r2SCAN shifted to the HSE06 gap predicts that Ca3Si2O6(OH)2·2H2O (Cc) has an onset of direct absorption at 1 per μm of 7.29 eV, a computed onset above band gap of 0.73 eV, an onset of direct absorption at 10 per μm of 8.03 eV, a direct absorption at 589 nm of 0.00 per μm and an efficiency of an ideal solar cell 0.5 μm thick by direct absorption of 0.0 %.

r2SCAN+rVV10 shifted to the HSE06 gap gives C4H14CoN2O6P2 (C2/c) an onset of direct absorption at 1 per μm of 5.35 eV, a computed onset above band gap of 0.00 eV, an onset of direct absorption at 10 per μm of 7.92 eV, a direct absorption at 589 nm of 0.00 per μm and an efficiency of an ideal solar cell 0.5 μm thick by direct absorption of 0.0 %.

r2SCAN+rVV10 shifted to the HSE06 gap predicts that Cl8Li2SrZr (P-1) has an onset of direct absorption at 1 per μm of 4.65 eV, a computed onset above band gap of 0.24 eV, an onset of direct absorption at 10 per μm of 5.00 eV, a direct absorption at 589 nm of 0.00 per μm and an efficiency of an ideal solar cell 0.5 μm thick by direct absorption of 0.0 %.

r2SCAN+rVV10 shifted to the HSE06 gap gives Br2ClY (C2/m) an onset of direct absorption at 1 per μm of 5.28 eV, a computed onset above band gap of 0.29 eV, an onset of direct absorption at 10 per μm of 5.51 eV, a direct absorption at 589 nm of 0.00 per μm and an efficiency of an ideal solar cell 0.5 μm thick by direct absorption of 0.0 %.

r2SCAN+rVV10 shifted to the HSE06 gap predicts that C6H11N3 (C2/c) has an onset of direct absorption at 1 per μm of 5.43 eV, a computed onset above band gap of 0.06 eV, an onset of direct absorption at 10 per μm of 5.61 eV, a direct absorption at 589 nm of 0.00 per μm and an efficiency of an ideal solar cell 0.5 μm thick by direct absorption of 0.0 %.

r2SCAN shifted to the HSE06 gap predicts that Rb2SrP4O12 (I-4) has an onset of direct absorption at 1 per μm of 8.37 eV, a computed onset above band gap of 0.81 eV, an onset of direct absorption at 10 per μm of 9.37 eV, a direct absorption at 589 nm of 0.00 per μm and an efficiency of an ideal solar cell 0.5 μm thick by direct absorption of 0.0 %.

r2SCAN shifted to the HSE06 gap predicts that ZrP2O7 (P21/c) has an onset of direct absorption at 1 per μm of 6.54 eV, a computed onset above band gap of 0.19 eV, an onset of direct absorption at 10 per μm of 6.78 eV, a direct absorption at 589 nm of 0.00 per μm and an efficiency of an ideal solar cell 0.5 μm thick by direct absorption of 0.0 %.

r2SCAN+U shifted to the HSE06 gap gives MgO7P2V (P-1) an onset of direct absorption at 1 per μm of 4.65 eV, a computed onset above band gap of 0.38 eV, an onset of direct absorption at 10 per μm of 7.95 eV, a direct absorption at 589 nm of 0.00 per μm and an efficiency of an ideal solar cell 0.5 μm thick by direct absorption of 0.0 %.

r2SCAN+rVV10 shifted to the HSE06 gap predicts that C14H14N12O6Zn (P-1) has an onset of direct absorption at 1 per μm of 4.18 eV, a computed onset above band gap of 0.04 eV, an onset of direct absorption at 10 per μm of 4.50 eV, a direct absorption at 589 nm of 0.00 per μm and an efficiency of an ideal solar cell 0.5 μm thick by direct absorption of 0.0 %.

r2SCAN+rVV10 shifted to the HSE06 gap predicts that AgAlCl6Tl2 (P-3m1) has an onset of direct absorption at 1 per μm of 4.86 eV, a computed onset above band gap of 0.23 eV, an onset of direct absorption at 10 per μm of 5.11 eV, a direct absorption at 589 nm of 0.00 per μm and an efficiency of an ideal solar cell 0.5 μm thick by direct absorption of 0.0 %.

r2SCAN shifted to the HSE06 gap predicts that O8Ta2Te (C2/m) has an onset of direct absorption at 1 per μm of 4.88 eV, a computed onset above band gap of 0.46 eV, an onset of direct absorption at 10 per μm of 5.46 eV, a direct absorption at 589 nm of 0.00 per μm and an efficiency of an ideal solar cell 0.5 μm thick by direct absorption of 0.0 %.

r2SCAN shifted to the HSE06 gap gives CaCuF6K (Imma) an onset of direct absorption at 1 per μm of 3.48 eV, a computed onset above band gap of 0.01 eV, an onset of direct absorption at 10 per μm of 3.56 eV, a direct absorption at 589 nm of 0.00 per μm and an efficiency of an ideal solar cell 0.5 μm thick by direct absorption of 1.1 %.